Calculated properties

## interstitial O atom in the vicinity of the a-HfO₂/a-In₂O₃ interface, amorphous In₂O₃ side of interface 1, depth 1.0 Å, bound to 1 Hf and 2 In in the +2 charge state, 2 Hf and 2 In in the -2 state
HSE06 hybrid DFT results
remark: one site in one model; one charge is only metastable; the glass itself may hold the carrier; the defect moves or rebonds away from this site; not converged with the cell's size; its depth differs with its charge; this method missed its lab check
transition level above valence band of amorphous In2O3 (0/-1): 2.19 eV
transition level below conduction band of amorphous In2O3 (0/-1): -0.15 eV
transition level above valence band of amorphous HfO2 (0/-1): 2.47 eV
transition level below conduction band of amorphous HfO2 (0/-1): 3.09 eV